* Al2ScLaO6 [Imm2], (100)-oriented surface, film 5.3 angstroms in thickness: PBEsol (remark: doubtful: the cells may differ in a second way, such as a distortion that only some of them made, so their differences needn't come from the stated change) slab thickness between the outermost nuclei 4.262 Å
* Pb7S3Se2Te2 [P1], substitutional antimony on the selenium site (site 2 of 2), substituted fraction x = 1/4: rev-vdW-DF2 calculated energy of the lowest unoccupied state relative to the highest occupied state 0.000 eV
* In2Ni [Fddd], (010)-oriented surface, film 7.0 angstroms in thickness: HSE06 vacuum work function 4.17 eV
* CdKFr2F6 [I4/m], substitutional oxygen on the fluorine site (site 1 of 2), substituted fraction x = 1/18: HISS (remark: doubtful: the average over energy may be far from the value at the Fermi level itself, and can even change the other way) D(E) averaged from about 0.4 eV below to about 0.4 eV above E_F 0.491 states/eV per atom
* GaAlSb2 [C222], neutral Ga-on-Al antisite (site 2 of 2), 24-atom cell: PBEsol calculated largest E_g near the Fermi energy 0.505 eV, calculated energy of the lowest unoccupied state relative to the highest occupied state 0.505 eV
* Cu2LaSrSb2 [P-3m1], (11-20)-oriented surface, film 4.4 angstroms in thickness: LDA (remark: doubtful: it includes the strain energy of another functional's geometry) surface energy per unit area 1.06 J/m^2
* Sn2CaTe3 [P-3m1], (11-20)-oriented surface, film 11.1 angstroms in thickness: HISS (remark: doubtful: it includes the strain energy of another functional's geometry) surface energy per unit area 0.43 J/m^2
* ZnNi4Ca2P3 [C222], substitutional selenium on the phosphorus site (5-fold site), substituted fraction x = 1/9: r2SCAN lattice parameter a 5.641 Å, unit-cell edge length b 5.618 Å, lattice parameter c 9.326 Å, doped-site bond distance d_avg, averaged over the 5 nearest neighbours 2.580 Å, lattice volume change on a per-atom basis 2.037 %
* TiZrTe4 [P2/m], substitutional germanium on the tellurium site (next to 1 Ti and 2 Zr), substituted fraction x = 1/16: r²SCAN+D3(BJ) lattice parameter a 6.555 Å, unit-cell edge length b 3.858 Å, lattice parameter c 6.710 Å, doped-site bond distance d_avg, averaged over the 3 nearest neighbours 2.654 Å, lattice volume change on a per-atom basis -2.113 %
* TcBr3 [Pmmn], W substituting for Tc, 12.5% W: HSE12s D(E) averaged from about 0.4 eV below to about 0.4 eV above E_F 0.405 states/eV per atom
* In9Mg2Sr3 [C2/m]: r²SCAN+rVV10 D(E) averaged from about 0.4 eV below to about 0.4 eV above E_F 0.362 states/eV per atom
* Co2TiP2 [P-3m1]: PBEsol calculated bandgap 0.00 eV
* Ga3AlAg4Se8 [P1]: r²SCAN+SOC m_e* 0.12 m_e
* BiGaSnTe [R3m], sheet, 2 layers: r2SCAN (remark: doubtful) ionization potential (IP) 3.97 eV
* Mg2VIn3S8 [R-3m]: WC D(E) averaged from about 0.4 eV below to about 0.4 eV above E_F 0.270 states/eV per atom, spin polarisation near the Fermi level 99.36 %, maximum site-projected spin moment 1.875 μ_B
* Sn3Ge2Si [Cm]: PET-OMAD-S (machine-learned potential) bulk modulus B 53 GPa
* TiCoAs [Pnma], (010) surface, 5.5 Å film: r²SCAN+rVV10 surface energy per unit area 2.55 J/m^2
* Mo2WS5Te [P3m1], substitutional antimony on the tellurium site, substituted fraction x = 1/7: HSE06 calculated largest E_g near the Fermi energy 0.323 eV, calculated energy of the lowest unoccupied state relative to the highest occupied state 0.000 eV
* ReAcMgO6 [P312]: PBEsol low-frequency dielectric constant 24.4
* Ga2AsSb [Pmn21], (110)-oriented surface, film 8.1 angstroms in thickness: LDA (remark: doubtful: it includes the strain energy of another functional's geometry) surface energy per unit area 0.86 J/m^2
* Pt5Cu [C2/m], (110) surface, 5.3 Å film: PBEsol surface energy per unit area 2.17 J/m^2
* SnGa4In3Ba2 [P-4m2], neutral native gallium interstitial, 30-atom host supercell: r²SCAN+D3(BJ)-ATM+SOC D(E) averaged from about 0.4 eV below to about 0.4 eV above E_F 0.296 states/eV per atom
* BaCo2S3 [Cmcm], N substituting for S (4-fold site), 1 in 12: PBEsol energy of substitution 1.40 eV
* InAsO4 [Cmcm], neutral indium vacancy defect, pure-element reservoirs, 36-atom supercell: r2SCAN energy of formation 9.91 eV
* Zn2SiO4-V, substitutional silver on the zinc site (site 2 of 3), substituted fraction x = 1/8: r2SCAN calculated energy of the lowest unoccupied state relative to the highest occupied state 0.386 eV
* Ti2LaBa2O7 [I4/mmm], neutral hydrogen interstitial, pure-element reservoirs, 24-atom supercell: r2SCAN energy of formation -0.17 eV
* Mg2Ge [P31m], Pb substituting for Mg (4-fold site), 1 in 18: HSE06 D(E) averaged from about 0.4 eV below to about 0.4 eV above E_F 0.227 states/eV per atom
* LiCsI2 [Immm]: PET-OMat-S (machine-learned potential) atomic volume 44.3 Å³ per atom
* Ga5Rh6Sc [Cmmm]: HISS D(E) averaged from about 0.4 eV below to about 0.4 eV above E_F 0.227 states/eV per atom
* Ti2Zr2Hf3N7 [C2/m], (001)-oriented surface, film 13.9 angstroms in thickness: r²SCAN+SOC vacuum work function 2.39 eV
* LaTe2S [Cmcm], two-dimensional structure, 2-layer slab: r²SCAN+D3(BJ) (remark: doubtful) cleavage energy 0.63 J/m^2
* Ir6Rh6TiAl3 [Fmm2]: vdW-DF3-opt1 (remark: doubtful: it includes the strain energy of another functional's geometry) heat of formation -0.48 eV per atom